DFT results

According to r2SCAN+D3(BJ), MgOBr (space group C2/m) has an E_f of -1.78 eV/atom.

According to DFT-HSE06, Sc₂Sn₂O₇ (space group C2/m, No. 12) has an E_f of -2.48 eV/atom.

At the DFT-HSE06 level, V3Mo5 (space group P4/mmm) shows an E_f of -0.15 eV/atom.

According to mBEEF, Ga₃AlAsSb₃ (space group P3m1, No. 156) has a volume per atom of 27.5 Å^3/atom.

At the DFT (LDA) level, Sc₃Au₂Zn₃ (space group P6̄2m, No. 189) (remark: doubtful: it includes the strain energy of another functional's geometry) shows an E_f of -0.52 eV/atom.

At the DFT-PBEsol level, In₃ScAl₂Sb₆ (space group Pmm2, No. 25) shows a hole effective mass (harmonic mean over directions) of 0.133 mₑ.

At the HSEsol level, CoSnCl6 (space group R-3) shows a volume per atom of 22.2 Å^3/atom.

According to DFT-PBEsol, Ti4GeC2S (space group P-6m2) has a resistivity ρ at 300 K of 26.9 μΩ·cm.

According to DFT-PBEsol, LiTaOsPb (space group F4̄3m, No. 216) has a hole effective mass (harmonic mean over directions) of 0.479 mₑ, a G_H of 64.31 GPa, an aggregate Young's modulus Y (VRH) of 172.0 GPa, a stiffness matrix element C11 of 234.6 GPa and a stiffness matrix element C12 of 146.7 GPa.

At the DFT-r2SCAN level, HfWVN₃ (space group Imm2, No. 44) shows a volume per atom of 10.4 Å^3/atom.

At the DFT-PBEsol level, Ba₂CuN₂ (space group I4/mmm, No. 139) shows an electronic density of states near the Fermi level (within about 0.2 eV) of 0.683 states/eV per atom, a direction-averaged ω_p of 2.917 eV, an ω_p (basal plane) of 3.565 eV, a ⟨ρλ⟩ (orientational average) of 18.23 10⁻¹⁶ Ω m² and a ρλ figure of merit for basal-plane transport of 12.20 10⁻¹⁶ Ω m².

According to DFT (LDA), Ca₂Ru (space group Fm3̄m, No. 225) has an E_f of 0.43 eV/atom.

At the DFT-r2SCAN level, Ti₂CuPd₅ (space group I4/mmm, No. 139) ((001) in-plane biaxial strain of -2.4%) shows a min. optical phonon freq. at Γ (imag. as negative) of 84.15 cm⁻¹.

At the SCAN+rVV10 level, SrPdAl₃ (space group Fmm2, No. 42) shows a volume per atom of 20.5 Å^3/atom.

At the DFT-PBEsol level, AgAu₅Ga₂ (space group I4/mmm, No. 139) shows a min. optical phonon freq. at Γ (imag. as negative) of -42.60 cm⁻¹.

According to PET-OMat-S (machine-learned potential), LiOsCl₆ (space group P1̄, No. 2) has a G_H of 7.08 GPa, an aggregate Young's modulus Y (VRH) of 17.95 GPa, a highest Γ-point phonon frequency of the simulation cell of 356.3 cm⁻¹, a Poisson's ratio from the Hill-averaged bulk and shear moduli of 0.267, a v_L (polycrystal) of 2.524 km/s and a speed of sound (shear waves, polycrystal) of 1.423 km/s.

Measurements on Mn3Ge (P63/mmc) find an ordered moment of 2.4 μB (D0_19, for Mn, 77 K, composition Mn3.4Ge). According to r2SCAN-L, hexagonal Mn₃Ge (space group P6₃/mmc, No. 194) has an electronic density of states near the Fermi level (within about 0.2 eV) of 0.589 states/eV per atom, a spin polarisation in the vicinity of the Fermi level of -18.02 % and a maximum atom-resolved spin moment of 3.231 Bohr magnetons.

According to HISS, Ba₄Ag₃AuAs₂P₂ (space group Imm2, No. 44) has a calculated bandgap energy of 0.69 eV.

At the DFT-r2SCAN level, SrPbP (space group P4/nmm, No. 129) (pressure: 4.5 GPa) (remark: without LO-TO splitting) shows a top zone-centre optical mode of 349 cm⁻¹.

At the DFT-HSE06 level, PdAu4Sn (space group C2/m) (+2.25% biaxial strain in the (010) plane, other dimensions held) shows a calculated bandgap energy of 0.00 eV.

According to DFT-r2SCAN, ZrRhAl₂ (space group Cmcm, No. 63) has a cell length a of 4.169 Å, a lattice parameter b of 9.714 Å, a unit-cell edge length c of 6.651 Å, a crystal density of 6.118 g/cc and a ⟨d_NN⟩ of 2.553 Å.

According to DFT-r2SCAN, ZrTiWSi₆ (space group P2, No. 3) has a volume per atom of 14.5 Å^3/atom.

According to rev-vdW-DF2, BaSr₂Ga₃Sn₃H₃ (space group R3, No. 146) (lattice parameters set to BaSr₂In₃Sn₃H₃ values) has a calculated bandgap energy of 0.00 eV.

According to DFT-PBEsol, TiGe₂ (space group I4/mmm, No. 139) (lattice parameters set to MoGe₂ values) has a min. optical phonon freq. at Γ (imag. as negative) of 154.9 cm⁻¹.

As measured, BeO (P63mc) at ambient pressure has a thermal conductivity of 210 W/(m K) (300 K). At the PET-OMat-S+D3(BJ) (machine-learned potential) level, BeO (space group F4̄3m, No. 216) (pressure: 4 GPa) shows a lattice thermal conductivity (κ_xx + κ_yy + κ_zz)/3 at 300 K of 353.7 W m-1 K-1 and a κ_l,avg (300 K, no isotope scattering) of 361.1 W m-1 K-1.

According to DFT-PBEsol, CsBe₄P₃ (space group P4/mmm, No. 123) (+2% [100] uniaxial strain, lateral dimensions fixed) (remark: doubtful) has an average electronic part of the relative permittivity of 8.741 and a n_avg (long-wavelength limit, mean over directions) of 2.957.

At the DFT-r2SCAN level, Rh₂Co₃Ni (space group C2/m, No. 12) (+2% [001] uniaxial strain, lateral dimensions fixed) shows a min. optical phonon freq. at Γ (imag. as negative) of 112.6 cm⁻¹.

According to r2SCAN+rVV10, GeAs₂Te₄ (space group R3̄m, No. 166) ((0001) in-plane biaxial strain of +2.4%) has a min. optical phonon freq. at Γ (imag. as negative) of -87.54 cm⁻¹.

At the DFT-PBEsol level, InP (space group P63/mmc) (at 2 GPa) shows a min. optical phonon freq. at Γ (imag. as negative) of 77.70 cm⁻¹.

At the DFT-r2SCAN level, Tl₃VSe₄ (space group I4̄3m, No. 217) ((111) in-plane biaxial strain of +4.5%) shows a calculated bandgap energy of 1.65 eV.

At the DFT-PBEsol level, Ti₃WZn₂ (space group P4/mmm, No. 123) shows a volume per atom of 15.3 Å^3/atom.

At the DFT (LDA) level, TeAsBr (space group P3m1, No. 156) shows an electron band mass of 0.21 mₑ.